Computed values

body-centered cubic Na, (111) plane strained biaxially by -1.5% | HSE06 (remark: doubtful: the k-mesh, or the interpolation on it, may be too coarse) | energy difference ΔE with respect to the unstrained lattice: 1.023 meV atom⁻¹
Sn₄Cr in Im3̄m, #229, constrained to the CrAl₄ lattice | HSE06 | calculated band-gap energy: 0.00 eV
SnScCu in P6₃mc, #186, constrained to the CuTiSn lattice | PBEsol | electronic density of states near the Fermi level (within about 0.2 eV): 0.616 states/eV per atom
ZrRu4Al3 in P4/mmm | PBEsol+DMFT | largest screened d-shell local moment in the paramagnetic phase: 0.136 Bohr magnetons | largest instantaneous d-electron local moment: 1.427 Bohr magnetons | mass enhancement m*/m: 1.177
CdCu₂GeSe₃Te in Cm, #8, uniaxially strained by +1% along [010], zero transverse strain | r²SCAN (remark: without LO-TO splitting) | top zone-centre optical mode: 250 cm⁻¹
AlGa₄P₄Sb in Imm2, #44, (001) plane strained biaxially by -1% | HSE06 (remark: without LO-TO splitting) | top zone-centre optical mode: 447 cm⁻¹
CaSr₂BaSe₄ in P2/m, #10, constrained to the BaSr₂CaTe₄ lattice | r²SCAN | average nearest-neighbor distance ⟨d_NN⟩: 3.337 Å | mean bond length between the Se site and its 6 nearest neighbours: 3.365 Å
Ta₂ZrNbGe₂ in I4mm, #107 | HSE12s | atomic volume: 17.8 Å³/atom